Calculated properties

PET-OMAD-S (machine-learned potential) predicts that rock-salt calcium sulfide (+1.2% [001] uniaxial strain) has an energy relative to the unstrained cell of 1.205 meV/atom and a uniaxial stress, positive in tension of 1.411 GPa.